Simulation summary

CsCl-type PdAl | HISS | mean atomic volume 14.1 A^3/atom